Calculations on SrHf7O15 in P1 with r²SCAN yield an energy separation between the two highest valence bands of 0.05 eV.
Calculations on Sc2Cu6Al5 in Pm-3 with r²SCAN yield an average volume per atom of 14.3 Å³ per atom.
Calculations on Pd4ZnAl3 intermetallic in R-3m with r²SCAN yield a reflection dip wavelength λ_dip of 440 nm and a minimum reflectance of the dip of 18 %.
Calculations on Ir-193 Moessbauer spectrometry of scandium iridium germanide Sc2IrGe2 in P4/mbm with r²SCAN yield an Ir isomer shift relative to Ir metal of -0.35 mm/s.
Calculations on the hafnium platinum nitride Hf4PtN2 in Cmcm with r²SCAN yield a 5d orbital population per Hf atom (occupied states) of 2.7, a hafnium 5d band centre (filled states only, Fermi level at zero) of -3.12 eV, a 5d orbital population per Pt atom (occupied states) of 8.7, a platinum 5d band centre (filled states only, Fermi level at zero) of -4.44 eV, a 2p orbital population per N atom (occupied states) of 4.1 and a nitrogen 2p band centre (filled states only, Fermi level at zero) of -5.32 eV.
With r²SCAN, we obtain for La2ZnIn3 intermetallic in Fmmm a Zn–In nearest-neighbor distance of 2.71 Å and a La–In nearest-neighbor distance of 3.41 Å.
Calculations on TmPdGa2 intermetallic in Cmcm with r²SCAN yield a bulk modulus B of 112 GPa.
With r²SCAN, we obtain for Sr4Pd5PtP6 in Immm an ε′(633 nm) of 2.0 and an ε″(633 nm) of 10.
Calculations on TaAl intermetallic in Cmmm with r²SCAN yield a Ta 5d projected DOS at the Fermi level (states/eV per Ta atom) of 0.48 and an Al 3p projected DOS at the Fermi level (states/eV per Al atom) of 0.087.
Calculations on the dysprosium iron boride DyFe2B2 in I4/mmm with r²SCAN yield an interband contribution to ε_2 at 3 eV of 14 and an interband contribution to ε_2 at 5 eV of 9.4.
Calculations on Mo2CuGa5 in Cmmm with r²SCAN yield a mean net atomic charge of Mo from Bader analysis of 0.18 e, a mean net atomic charge of Cu from Bader analysis of -0.26 e and a mean net atomic charge of Ga from Bader analysis of -0.02 e.
With r²SCAN, we obtain for the copper phosphide Cu11P3 in Amm2 an interband contribution to ε_2 at 0.5 eV of 57, an interband contribution to ε_2 at 0.75 eV of 53, an interband contribution to ε_2 at 1 eV of 42, an interband contribution to ε_2 at 1.25 eV of 34, an interband contribution to ε_2 at 1.5 eV of 28 and an interband contribution to ε_2 at 2 eV of 20.
With r²SCAN, we obtain for YMg2Ir intermetallic in Cmcm a R(450 nm) of 49 %, a R(550 nm) of 49 %, a R(633 nm) of 49 % and a R(650 nm) of 50 %.
With r²SCAN, we obtain for Li4Pd3 intermetallic in I4/mmm a spectral width of the indefinite-permittivity range of 0.00 eV and a mean ε2 over 800–2500 nm (interband only, no Drude term) of 14.
Calculations on Zr2CuAl8 intermetallic in P4/mmm with r²SCAN yield an absolute value of the nuclear quadrupole coupling constant of copper of 14.8 MHz and a frequency of the uppermost Cu NQR line of 7.39 MHz.
Calculations on the niobium vanadium tin carbide NbV3Sn2C2 in P3m1 with r²SCAN yield a DOS at E_F of 0.54 per eV per atom.